Formula & Space group & Case & Theory & Calculated bandgap energy [eV] \\
\hline
CdSnN2 & R3m & at 3 GPa & r2SCAN & 0.00 \\